First-principles data

Within OFR2, Al₃SbAs₂ (P-3m1, trigonal) is found to have a N(E) within ~0.2 eV of EF of 0.323 states/eV per atom.
AlB₄NP₄ (R3m, rhombohedral) (pressure: 5 GPa) was studied in GFN1-xTB (tight binding), where its N(E) within ~0.2 eV of EF equals 0.120 states/eV per atom.
Within DFT-PBEsol, Hf3Co3Cu4 (P3m1) is found to have a N(E) within ~0.2 eV of EF of 1.004 states/eV per atom, a near-EF spin polarization of -41.60 % and a maximum local spin moment of 1.755 Bohr magnetons.
Within hybrid DFT (HSE06), Sn2HgBi2 (I4/mmm) is found to have a N(E) within ~0.2 eV of EF of 0.302 states/eV per atom.
Ga₂S₂Te (R-3m, rhombohedral) (-1% equibiaxial strain in (0001)) was studied in r2SCAN+D4, where its N(E) within ~0.2 eV of EF equals 0.216 states/eV per atom.
Tb₆FeBi₂ (P-62m, hexagonal) was studied in DFT-PBEsol (remark: doubtful), where its N(E) within ~0.2 eV of EF equals 5.144 states/eV per atom, its near-EF spin polarization equals -82.11 % and its maximum local spin moment equals 5.992 Bohr magnetons.
Within OFR2, SbTeSe₃ (P2₁/m, monoclinic) (pressure: 3 GPa) (remark: doubtful: the cell's symmetry or starting geometry may have kept it from a lower structure) is found to have a N(E) within ~0.2 eV of EF of 0.356 states/eV per atom.
Hf₂ZrTiSi₄ (Pm, monoclinic) (ε_[100] = -3%, uniaxial) was studied in DFT (r2SCAN), where its N(E) within ~0.2 eV of EF equals 0.228 states/eV per atom, its elastic strain energy equals 13.97 meV atom⁻¹ and its uniaxial stress σ (positive in tension) equals -9.024 GPa.
Within mBEEF, Mg₂Y₃Al (P-3m1, trigonal) is found to have a N(E) within ~0.2 eV of EF of 0.800 states/eV per atom.
MoPt₃ (Pm-3m, cubic) (+1.5% equibiaxial strain in (001)) was studied in DFT (r2SCAN), where its N(E) within ~0.2 eV of EF equals 0.709 states/eV per atom, its near-EF spin polarization equals 70.37 %, its maximum local spin moment equals 1.703 Bohr magnetons, its elastic strain energy equals 6.480 meV atom⁻¹ and its mean in-plane stress (negative in compression) equals 4.568 GPa.
Within DFT (LDA), Mn2PbAl (P4/mmm) is found to have a N(E) within ~0.2 eV of EF of 0.728 states/eV per atom, a ⟨vF⟩ of 3.472 10⁵ m/s and a near-EF spin polarization of -34.89 %.
Hf₃SbN (Pm-3m, cubic) was studied in DFT-PBEsol, where its N(E) within ~0.2 eV of EF equals 1.359 states/eV per atom.
bcc W (ε_[110] = -1%, uniaxial) was studied in DFT (LDA), where its N(E) within ~0.2 eV of EF equals 0.465 states/eV per atom, its ⟨vF⟩ equals 8.348 10⁵ m/s, its elastic strain energy equals 2.011 meV atom⁻¹ and its uniaxial stress σ (positive in tension) equals -4.017 GPa.
Within DFT-PBEsol, Co₃Cu₃Al₂ (Amm2, orthorhombic) ((001) plane strained biaxially by +1.5%, remaining dimensions unchanged) is found to have a N(E) within ~0.2 eV of EF of 0.939 states/eV per atom, a near-EF spin polarization of -52.82 %, a maximum local spin moment of 1.023 Bohr magnetons, an elastic strain energy of 6.023 meV atom⁻¹ and a mean in-plane stress (negative in compression) of 5.698 GPa.
BaMgIn₃ (I-4m2, tetragonal) was studied in BEEF-vdW, where its N(E) within ~0.2 eV of EF equals 0.340 states/eV per atom.
Within hybrid DFT (HSE06), UPt5Al2 (I4/mmm) is found to have a N(E) within ~0.2 eV of EF of 0.187 states/eV per atom, a near-EF spin polarization of 2.28 % and a maximum local spin moment of 1.840 Bohr magnetons.
Pd₅Cu₃ (P4/mmm, tetragonal) was studied in hybrid DFT (HSE06), where its N(E) within ~0.2 eV of EF equals 0.392 states/eV per atom.
V₂W₅ (C2/m, monoclinic) was studied in DFT-PBEsol, where its N(E) within ~0.2 eV of EF equals 0.441 states/eV per atom.
PbHg₂SeTe₂ (I4/mmm, tetragonal) was studied in SCAN, where its N(E) within ~0.2 eV of EF equals 0.420 states/eV per atom.
W3Co2Al3 (P-62m) (+2.4% biaxial strain in the (11-20) plane, other dimensions held) was studied in DFT-PBEsol, where its N(E) within ~0.2 eV of EF equals 0.717 states/eV per atom, its elastic strain energy equals 23.77 meV atom⁻¹ and its mean in-plane stress (negative in compression) equals 10.64 GPa.
Within OFR2, Nb₃Au₂ (I4/mmm, tetragonal) (uniaxially strained by +3% along [001], zero transverse strain) is found to have a N(E) within ~0.2 eV of EF of 0.720 states/eV per atom, an elastic strain energy of 12.69 meV atom⁻¹ and a uniaxial stress σ (positive in tension) of 7.625 GPa.
Ta₂RuGe₂ (P4/mbm, tetragonal) was studied in DFT-PBEsol, where its N(E) within ~0.2 eV of EF equals 0.319 states/eV per atom, its G_VRH equals 110.0 GPa, its modulus of elasticity (Hill average) equals 281.4 GPa, its stiffness matrix element C11 equals 370.5 GPa, its stiffness matrix element C12 equals 167.6 GPa and its stiffness matrix element C13 equals 136.1 GPa.
Within DFT (LDA), Ni₆In₂BiSb (P-6m2, hexagonal) is found to have a N(E) within ~0.2 eV of EF of 0.613 states/eV per atom.
Within hybrid DFT (HSE06), BaLaPt (P4/nmm) (on the lattice of BaCaPt) (remark: doubtful) is found to have a N(E) within ~0.2 eV of EF of 0.740 states/eV per atom.
MgSc2HfO (P4/mmm) was studied in DFT-PBEsol, where its N(E) within ~0.2 eV of EF equals 0.583 states/eV per atom.
Within DFT (LDA), hcp Ga (P63/mmc) is found to have a N(E) within ~0.2 eV of EF of 0.385 states/eV per atom and a ⟨vF⟩ of 15.75 10⁵ m/s.
Ti2CoCu (P4/mmm) was studied in DFT (r2SCAN) (remark: doubtful), where its N(E) within ~0.2 eV of EF equals 0.620 states/eV per atom, its ⟨vF⟩ equals 3.297 10⁵ m/s and its maximum local spin moment equals 1.529 Bohr magnetons.
Within DFT-PBEsol, Sr₂VGeO₆ (Fm-3m, cubic) is found to have a N(E) within ~0.2 eV of EF of 0.426 states/eV per atom, a near-EF spin polarization of 100 % and a maximum local spin moment of 0.967 Bohr magnetons.
Within MS1, Cd₃PbSe₄ (Pm-3m, cubic) is found to have a N(E) within ~0.2 eV of EF of 0.136 states/eV per atom.
Within SCAN+rVV10, Ta₅Mn (Cmmm, orthorhombic) (-4.5% equibiaxial strain in (001)) is found to have a N(E) within ~0.2 eV of EF of 0.931 states/eV per atom.
Within DFT (r2SCAN), Co3Al3Si (R-3m) is found to have a N(E) within ~0.2 eV of EF of 0.369 states/eV per atom, a near-EF spin polarization of 21.99 %, a G_VRH of 103.6 GPa, a modulus of elasticity (Hill average) of 259.0 GPa, a stiffness matrix element C11 of 333.7 GPa and a stiffness matrix element C12 of 112.3 GPa.
Within HSEsol, ScTa2Ga4 (I4/mmm) is found to have a N(E) within ~0.2 eV of EF of 0.282 states/eV per atom, a G_VRH of 88.54 GPa, a modulus of elasticity (Hill average) of 220.9 GPa, a stiffness matrix element C11 of 231.8 GPa, a stiffness matrix element C12 of 122.4 GPa and a stiffness matrix element C13 of 75.07 GPa.